Computed values

tungsten dinitride (Fd-3m), uniaxial strain ε = +4.5% along [001]; GW (G0W0@PBE); theoretical direct gap Eg,dir: 0.739 eV